CsNaSe (P4/nmm) was studied in the relaxation of a second structure type (r²SCAN+rVV10), where its computed change of the functional's gap to the half-Heusler form equals 0.10 eV and its change of volume to the half-Heusler form equals 1.0 %.